First-principles data

We ran r2SCAN+U on Ti2VO6 (P21) and found that its incompressibility is 201 GPa. We ran r²SCAN on Fe4TiSi3 (P4/mmm) and found that its incompressibility is 264 GPa. We ran r2SCAN+D4 on TiZnBi2O6 (P1) and found that its incompressibility is 53 GPa. We ran r²SCAN on Co2Mn6Ti3Zr (P3m1) and found that its incompressibility is 107 GPa. We ran r²SCAN on OsSnNa2O6 (R3) and found that its incompressibility is 78 GPa. We ran r²SCAN on Th7Cd2As5 (Cmmm) and found that its incompressibility is 93 GPa. We ran r²SCAN on Pd5Mn24 (C2) and found that its incompressibility is 91 GPa. We ran r²SCAN on tetragonal CoBiO3 (P4mm) and found that its incompressibility is 87 GPa.